Computed values

r2SCAN predicts that VGe (P213) has a mean atomic volume of 14 Å³ per atom.